Simulation summary

crystal & space group & case & expt. & method & remark & mean electron effective mass [m_e] \\
\hline
orthorhombic Mg$_3$TeSe$_2$ & Immm & -2% biaxial strain in the (010) plane & - & OFR2 & - & 0.28 \\
rhombohedral Al$_4$InAs$_4$Sb & R3m & +1% biaxial strain in the (0001) plane, other dimensions held & - & DFT (PBEsol) & - & 0.07 \\
rhombohedral FeNaSb$_2$O$_6$ & R3 & - & - & DFT (PBEsol) & not the ground state; doubtful: it relaxed to a cell whose proportions differ from the given one's by over 8% & 1.40 \\
orthorhombic ThOF$_2$ & Pmmn & - & - & DFT (PBEsol) & - & 2.39 \\
YGaN2 & P3m1 & - & - & SCAN & - & 0.22 \\
monoclinic Al$_2$LuMg$_3$N$_3$O$_3$ & C2/m & - & - & DFT (r2SCAN) & - & 0.29 \\
Cu4B4TeSSe6 & P1 & - & - & DFT (PBEsol) & - & 0.40 \\
Ge3TeSeS4 & - & two-dimensional crystal, in the unit cell of Sn3TeSeS4 & - & DFT (PBEsol) & doubtful & 0.32 \\
double perovskite YbNaCs$_2$Cl$_6$ & - & - & - & r2SCAN+rVV10 & - & 1.12 \\
trigonal ULi$_4$Rb$_2$O$_6$ & P$\bar{3}$m1 & - & - & hybrid DFT (HSE06) & doubtful & 3.57 \\
triclinic C$_{18}$H$_{16}$N$_4$O$_2$ & P$\bar{1}$ & at 4 GPa & - & rVV10 & doubtful & 4.68 \\
orthorhombic BTe & Fmm2 & +1.12% shear strain between [010] and [100] & - & DFT-LDA & - & 0.37 \\
monoclinic Sr$_6$AsP$_2$At$_3$ & C2/m & +2% uniaxial strain along [100] & - & SCAN & doubtful & 0.45 \\
R-Nb$_2$O$_5$ & C2/m & +0.75% biaxial strain in the (100) plane & unstrained Nb2O5 (phase not stated): electron mass 3 m_e (density-of-states) & DFT (r2SCAN) & - & 0.72 \\
cubic TiSnPb$_2$O$_6$ & Fm$\bar{3}$m & +1.5% biaxial strain in the (001) plane & - & DFT (PBEsol) & - & 0.27 \\
monoclinic WSrBa$_2$Se$_6$ & C2/m & - & - & DFT (r2SCAN) & doubtful: the gap is so narrow that the bands may be inverted & 0.35 \\